Simulation summary

monolayer α-In₂Se₃-type AlInTe₃ whose planes run Te, Al, Te, In, Te from the bottom, uniform polarization switching, lattice not relaxed along the path, polar form with fourfold metal below / r2SCAN+rVV10 (remark: not checked against measurements) / switching barrier (from the polar form) 165.98 meV per 5-atom cell / switching barrier (back from the reversed form) 95.02 meV per 5-atom cell